Calculated properties

We ran r²SCAN on Cr3O12Sc2 (R-3, no. 148) and found that its εs is 10.7.
We ran HSE06 on CMgN2 (R-3m, no. 166) and found that its εs is 8.6.